Computed values

When Sb substituting for P in CsRbCd2P2 (P-3m1) (1 in 8) is calculated with r2SCAN+rVV10, the substitution energy E_sub is 0.1 eV.
When FeNb2 (I4/mmm, no. 139) is calculated with DFT-PBEsol, the longitudinal acoustic velocity (polycrystalline average) is 5.417 km s⁻¹, the polycrystalline transverse sound velocity is 2.226 km s⁻¹ and the θD from the mean sound velocity is 302.5 K.
When a W-on-Bi substitution (site 1 of 2) in Bi4InTe7 (P-3m1, no. 164) (dopant: W, 25%) is calculated with HSE06+D3(BJ), the DOS near EF (about ±0.4 eV) is 0.304 states/eV per atom.
When a neutral Pd-on-Ca antisite in Ca2PdNi3As4 (P-4m2) (30-atom cell) is calculated with HSEsol, the DOS near EF (about ±0.4 eV) is 0.426 states/eV per atom.